First-principles data

Crystal; Case; Theory; Remark; Emission width at 0 K (electron capture at charge -2) [eV]
baddeleyite-type HfO2; N_i defect, spin-polarized, total moment 1 μB at charge state -2 and 0 μB at charge state -3; HISS; "one charge is never the lowest (negative U); the same atoms are lower as another defect; such values missed their lab check"; 0.47